Computed values

compound  symmetry  system  method  remark  result  measured
Pt3Si2  R-3m  -  DFT (PBEsol)  -  wavenumber of the lowest-lying optical phonon at the Brillouin zone centre (negative if imaginary) -107.4 cm-1  -
SrCdOSe  P63mc  -  MACE-MPA-0 (machine-learned potential)  -  bulk modulus B 47 GPa  -
HfNb5Pd2  Immm  -1% biaxial strain in the (100) plane  DFT (r2SCAN)  -  wavenumber of the lowest-lying optical phonon at the Brillouin zone centre (negative if imaginary) 71.27 cm-1  -
Cd5MgS4Se2  Pmm2  -  TASK  -  theoretical band gap 2.66 eV  -
PbGe  Pmma  on the lattice of SnGe  DFT (PBEsol)  -  theoretical band gap 0.00 eV  -
Nb4Cu  Fmmm  -  hybrid DFT (HSE06)  -  atomic volume 16.7 Å3/atom  -
Ga2O3  R3m  -  PET-OMAD-S (machine-learned potential)  -  average lattice thermal conductivity at 300 K 6.826 W/m·K; in-plane (⊥ c) lattice thermal conductivity at 300 K 6.781 W/m·K; κ_L,c(300 K) 6.915 W/m·K; Tr(κ_L)/3 at 300 K with zero isotopic mass variance 6.859 W/m·K  Ga2O3 (β, C2/m): thermal conductivity = 21 W/(m K), thermal conductivity = 0.2 W/(cm K)
CuSbTe  Pmn21  -  PET-OMat-S (machine-learned potential)  without LO-TO splitting  highest optical phonon frequency at Γ 177 cm-1  -
Ti3In  Pm-3m  -  PET-OMat-S (machine-learned potential)  -  ΔE_f -0.14 eV per atom  -
BaSr3Mg2As2P2  Cm  -  mBEEF  -  mixing energy relative to BaSr3Mg2As4 and BaSr3Mg2P4 in the Cm structure -4.840 meV atom⁻¹  -
Rb2SrO2  P-3m1  -  SevenNet-l3i5 (machine-learned potential)  -  wavenumber of the lowest-lying optical phonon at the Brillouin zone centre (negative if imaginary) 53.58 cm-1  -
Ca2Co3Au  R-3m  -  PBEsol+SOC  -  magnetization M 0.63 μB/atom  -